Simulation summary

formula, space group, system, theory, result
orthorhombic Ni6IrZn3Ga2C, "Pmmm, orthorhombic", -, r2SCAN, mass per unit volume 9.80 g/cm³; E_coh 4.24 eV atom⁻¹; density of states at the Fermi energy 0.553 per eV per atom
tetragonal Lu2C, "P42/mnm, tetragonal", -, r2SCAN+D4, volume per atom 19.6 A^3/atom
orthorhombic NbVO5, "Pnma, orthorhombic", -, r2SCAN+rVV10, shear modulus G 30 GPa; Young's modulus 71 GPa
monoclinic Cr4Nb9S16, "C2, monoclinic", (0 0 1) slab, r2SCAN, surface energy σ 0.80 J m-2
Sr4CeO6, R-3c, -, r2SCAN, calculated energy band gap 2.73 eV
PbCd5O4(BO3)2, Pnma, (110) surface, r2SCAN, valence band maximum below the vacuum level 5.99 eV
monoclinic Cu2NS4, "P2/m, monoclinic", -, r2SCAN+rVV10, formation energy from the elements -0.12 eV atom⁻¹
cubic Cs2Mo3Te4, "Pm-3m, cubic", -, "r2SCAN, harmonic", "softest optical mode frequency at the Γ point (r2SCAN, negative for an unstable mode) 30 cm-1; maximum Γ-point phonon frequency ω_max (r²SCAN, no non-analytic term correction) 291 cm-1; lowest phonon frequency at cell-doubling wave vectors from r2SCAN (negative values denote imaginary modes) 18 cm-1; r²SCAN minimum phonon frequency (negative if imaginary, otherwise set to 0) 0 cm-1; maximum phonon frequency (r2SCAN) 293 cm-1; r2SCAN phonon frequency averaged over all modes 131 cm-1"